DFT results

WMnPt14 (P4/mmm) was studied in r2SCAN, where its Bader partial charge averaged over W sites equals 1.48 e, its Bader partial charge averaged over Mn sites equals 1.13 e and its Bader partial charge averaged over Pt sites equals -0.19 e.

Ba2SrMg3 (P4/mmm) was studied in r2SCAN, where its Bader partial charge averaged over Ba sites equals 0.90 e, its Bader partial charge averaged over Sr sites equals 1.13 e and its Bader partial charge averaged over Mg sites equals -0.98 e.